Computed values

formula & symmetry & case & theory & remark & quadrupole coupling eQVzz/h of ²³Na [MHz] & net spin on the atom (in its Voronoi cell) [electrons] \\
\hline
wurtzite ZnO & P63mc & Na on Zn's site next to a vacancy of O, charge 0, spin 1/2, about Cs symmetry, nucleus: Na with 3 O at 2.16 to 2.18 Å, part of the defect, 3.27 Å from the atom with the most spin & PBEsol on HSE06 geometries & this charge is never the stable one & 5.28 & 0.072 \\
tetragonal SrTiO3 & I4/mcm & Na on Sr's site next to Sc on Ti's site, charge -1, spin 1/2, about C1 symmetry, nucleus: Na with 9 O at 2.52 to 2.89 Å, part of the defect, 2.74 Å from the atom with the most spin & r2SCAN on HSE06 geometries & this charge is never the stable one; some of the distortion may be the host's own & 0.71 & -0.002 \\
MgO & - & Na-on-Mg substitution adjacent to a Na-on-Mg substitution, charge -1, spin 1/2, about C2v symmetry, nucleus: Na with 6 O at 2.21 to 2.30 Å, part of the defect, 2.3 Å from the atom with the most spin, mean of 2 alike & PBEsol on HSE06 geometries & HSE06, which gave the structure, may spread the hole too far & 1.73 & 0.002 \\
α-Al2O3 & R-3c & Na-on-Al substitution, charge +1, spin 3/2, about C3 symmetry, nucleus: Na with 6 O at 2.12 to 2.23 Å, part of the defect, 2.12 Å from the atom with the most spin & PBEsol on HSE06 geometries & the ground state is unsure & 2.33 & 0.034 \\